hexagonal La2O3(0001) hydroxylated to 10.0 OH groups/nm², C atom (in C9H24HfN3; bonded to 3 H and C; one of 3 alike) of the adsorbed product of the step O-H* + Hf(NEtMe)4 → O-Hf(NEtMe)3* + HNEtMe, surface concentration Γ = 0.83 nm⁻²
functional: r²SCAN+rVV10
remark: one of several forms of this termination; the surface is metastable, as it has a lower form; the product may have lower forms
bond length C-H: 1.09 Å
bond length C-C: 1.53 Å
height above the adsorbate-free surface's top heavy atom: 3.9 Å

amorphous In-Ga-Zn oxide (In:Ga:Zn = 5:1:6), In atom (bonded to 6 O at 2.07 to 2.32 Å), defect-free, quenched sample 5
functional: r²SCAN with semicore states
remark: such values missed their lab check, which had only other elements; a learned potential made the glass
quadrupole coupling C_Q of ¹¹⁵In: 209 MHz

bare (0001)-oriented ruthenium surface, ordered monolayer of the carboxylic acid C19H38O2 (R-COOH → RCOO* + ½ H2, R = octadecyl)
functional: BEEF-vdW on rev-vdW-DF2 geometries
remark: this kind of calculation missed its lab check
packing density with the lowest energy per molecule (out of 3.97, 4.54 and 5.29): 5.29 molecules/nm²

Si0.5Ge0.5(100), with OH on each dimer's Si and H on its Ge, on alternate sides of the row, band of the Ge-H stretch of GeH bonded to three Si (one mode per cell) at the reacting site after the step O-H* + MoO2Cl2 → O-MoO2Cl* + HCl, 1.2 nm² cell
functional: r²SCAN+rVV10
remark: one random arrangement of the alloy; the product may have lower forms
mean length of the stretching bonds: 1.536 Å
Cartesian force constant between the bond's two atoms (along the bond): 15.4 eV/Å²

amorphous In-Ga-Zn oxide (In:Ga:Zn = 2:1:1), O atom (neighbours Ga at 1.83 Å (which has 4 O), Zn at 1.94 Å (4 O), In at 2.11 Å (5 O); 3.02 Å from the defect) at an O vacancy (charge +2; the missing O was bonded to 1 In, 2 Ga and 1 Zn; nearest metals Ga at 2.1 Å, Ga at 2.3 Å, In at 2.7 Å, Ga at 3.0 Å and Zn at 3.0 Å)
functional: r²SCAN with half a core hole
remark: such values missed their lab check; a learned potential made the glass; includes a lasting rearrangement of the glass
shift of the onset of the O K-edge absorption (relative to the same atom without the defect): -0.22 eV
shift of the centroid of the O K-edge absorption (relative to the same atom without the defect): -0.02 eV

[Au(C2H8N2)(H2O)2]³⁺(aq) ⇌ [Au(C2H8N2)(OH)(H2O)]²⁺(aq) + H⁺(aq), ligand, in any protonation state: ethylenediamine
functional: ωB97M-V/C-PCM//B3LYP-D4 with no outer waters and a literature proton hydration energy
remark: the same calculation in ωB97M-V/SMD missed its lab check
pKa at 25 °C: -19.1

HfSiO4 in I41/amd, vanadium (V, which isn't a vacancy) on Hf's site, charge -1, spin 1, about Cs symmetry, nucleus: Si with 4 O at 1.62 to 1.63 Å, 2.85 Å from the atom with the most spin
functional: PBEsol on HSE06 geometries
net spin on the atom (in its Voronoi cell): 0.000 electrons

the reaction SiH3Cl* → SiH3* + Cl* on Si-terminated Mo3Si(110) precovered with 3.0 CO per nm², 1.35 nm² cell
functional: r²SCAN+rVV10//rev-vdW-DF2
remark: the same calculation in rev-vdW-DF2 missed its lab check on clean surfaces' barriers
activation barrier from the adsorbed reactant: 0.24 eV
reverse activation barrier from the separately adsorbed products: 0.24 eV
energy of the transition state relative to the gas-phase reactant: -1.40 eV
energy of the transition state less that on the clean surface, both relative to the gas: 0.06 eV